Simulation summary

Crystal	System	Theory	Remark	Log10 of the backward rate constant in s⁻¹ (300 °C, per site at unit coverages)
CHCHCHCHC(ads) → CCHCHCHC(ads) + H(ads) on the Ru(10-15) surface	-	harmonic transition-state theory on optB88-vdW//rev-vdW-DF2	the same calculation in rev-vdW-DF2 missed its lab check on barriers	5.8
surface reaction SiF2_ads → SiF_ads + F_ads on Mo(110) with 10.7 × 10¹⁴ cm⁻² of preadsorbed O	1.12 nm² surface supercell	harmonic transition-state theory on r2SCAN+rVV10//rev-vdW-DF2	the same calculation in rev-vdW-DF2 missed its lab check on clean surfaces' barriers; the layer has a lower arrangement that the search missed; the layer rearranges into a higher form than its reference, and a lower one may exist	2.1
MoSi2(10-11) surface reaction SiHF2* → SiHF* + F* (hexagonal crystal structure, Si-terminated slab)	-	harmonic transition-state theory on r2SCAN+rVV10//rev-vdW-DF2	the same calculation in rev-vdW-DF2 missed its lab check on barriers	10.3
the reaction Rh(PF3)4* → Rh(PF3)3* + PF3* on Rh(111)	-	harmonic transition-state theory on optB88-vdW//rev-vdW-DF2	the same calculation in rev-vdW-DF2 missed its lab check on barriers; a bond is so stretched that an adsorbate may be little more than its pieces	-3.8